First-principles data

compound, symmetry, method, n(589 nm) for E ⊥ bc, refractive index along the b axis at 589 nm, "n (E ∥ c, λ = 589 nm)"
Zn₂MnTeO₆, C2/c, r²SCAN+U shifted to the HSE06 gap, 1.96, 2.00, 2.03